gas-phase reaction SiCl3N(C(CH3)(NCH(CH3)2))(CH(CH3)2) → CH3CH(CH3)NC(CH3)NC(CH3)CH3 + SiHCl3 by RPBE//PBE0-D3(BJ) (remark: not checked against measurements) → ΔH_298K of reaction 79.1 kJ mol⁻¹
initially bare Si(100), with buckled dimers (p(2×2)), after adsorbing 6.8 H per nm², 1.18 nm² cell by r²SCAN+rVV10 (remark: this method missed its lab check on level shifts) → vacuum level shift relative to the unmodified surface, referenced to the electrostatic potential deep in the slab -0.41 eV
Au on W's site in free-standing monolayer 2H-WS2 by r²SCAN+rVV10 + SOC (remark: such values missed their lab check) → trap level E_t − E_v (1-/2-) 2.30 eV, trap depth E_c − E_t (1-/2-) -0.59 eV, (-1/-2) transition level referenced to vacuum -3.42 eV
gas-phase dissociation InH(OiPr) → In(OiPr) + H by ωB97M-V//ωB97X-D3(BJ) (remark: not checked against measurements) → bond cleavage energy at 0 K 0.91 eV
α-cristobalite SiO2(101) surface with 4.9 single silanol groups per nm², Cl atom (in Cl4W; bonded to W; Cl-W 2.29 Å; one of 2 alike) of the adsorbed product of the step O-H* + WCl5 → O-WCl4* + HCl, at a coverage of 0.61/nm² by r²SCAN ΔSCF on r²SCAN+rVV10 geometries (remark: not checked against measurements; the product may have lower forms) → Cl 2p3/2 BE shift (reference: Cl attached to H in HCl vapor) -2.49 eV, initial-state term of ΔE_B(Cl 2p3/2) relative to Cl attached to H in HCl gas 0.05 eV, Cl 2p3/2 BE shift due to final-state effects, referenced to Cl bound to H in HCl vapor -2.54 eV
a-InGaZnO4, O atom (of a hydroxyl; neighbours Zn at 1.97 Å (which has 4 O), Zn at 2.10 Å (5 O), In at 2.18 Å (6 O); H at 0.993 Å; 0.99 Å from the defect) at interstitial H (charge -1; as a hydroxyl; nearest metals Zn at 2.4 Å, Zn at 2.5 Å, Zn at 2.6 Å, In at 2.6 Å and Ga at 2.8 Å) by HSE06 ΔSCF on r²SCAN geometries (remark: a learned potential made the glass; it may ionize in a larger cell; metals trap two of the electrons, and in HSE06 such forms are almost never as stable as charge +1; without the cell's charged background, about 0.2 eV higher per unit of positive charge) → oxygen 1s core-level binding energy minus its mean value in the film without defects 1.44 eV
Mo in #229, unsupported (110) film with a thickness of 0.45 nm, made, 2-atomic-layer film with current flowing along [001] at 300 K by RPBE on rescaled r²SCAN geometries (remark: not checked against measurements) → ballistic conductance per unit width 10.9 G₀/nm, ballistic conductance normalised to cross-sectional area 1.88 ×10¹⁵ S/m², specific ballistic conductance (G/A) divided by its bulk value 1.51, CRTA conductivity divided by the bulk value at identical τ 1.20
PtAl2 in #225, point defect V_Pt by DFT (r2SCAN) (remark: not checked against measurements; a lower path may exist) → activation volume for migration 6.0 Å^3, harmonic transition state theory (hTST) attempt frequency 2.4 THz, imaginary mode frequency at the transition state (absolute value) 2.4 THz
polar orthorhombic (Pca21) ZrO2 with Ba on 3.12% of the cation sites and compensating vacancies on 1.56% of the O sites, (111) film at +1% biaxial strain, one quasi-random Zr31BaO63 cell, uniform polarization reversal with oxygen crossing the cation planes, through Pbcm by DFT (LDA) (remark: not checked against measurements) → ferroelectric switching barrier 135.4 meV per formula unit, energy offset of the reversed-polarization state from the starting state, without dopant migration 1.6 meV per formula unit, P_s along c (ΔP/2) 64.8 μC/cm2
wurtzite ZnO with Cd on 25% of the cation sites, stress-free, one quasi-random Zn36Cd12O48 cell by r²SCAN+rVV10 (remark: not checked against measurements) → lattice parameter a 3.319 Å, lattice parameter c 5.303 Å
V3CAs in Cmcm, r2SCAN structure, axes a < c < b by LAK → product of bulk resistivity and electron mean free path for current along a, with constant mean free path 11.0 ×10⁻¹⁶ Ω m², (ρ₀λ)_b, constant mean free path 17.7 ×10⁻¹⁶ Ω m², resistivity–mean free path product for transport along c, constant-λ approximation 11.0 ×10⁻¹⁶ Ω m², resistivity scaling figure of merit ρλ (constant-λ approximation, from orientation-averaged σ) 12.6 ×10⁻¹⁶ Ω m²
Sn_Si defect 0.6 Å beneath the Co/Si-terminated (100) surface of CoSi, Sn moves off-site on relaxation by BEEF-vdW on rescaled rev-vdW-DF2 geometries (remark: the same calculation in rev-vdW-DF2 missed its lab check on pure metals) → energy change on moving the impurity to this site from an equivalent site 4.4 Å below the surface -1.58 eV